GeSi₂N₄(010) surface in P2₁/m, 5.9 Å thick film
functional: r²SCAN
remark: doubtful: it includes the strain energy of another functional's geometry
E_surf: 2.64 J m⁻²

rhombohedral molybdenum disulfide, sheet, N = 3 layers
functional: LDA
remark: doubtful
CBM depth below vacuum: 4.30 eV
measured: MoS2 (P63/mmc): electron affinity = 4 eV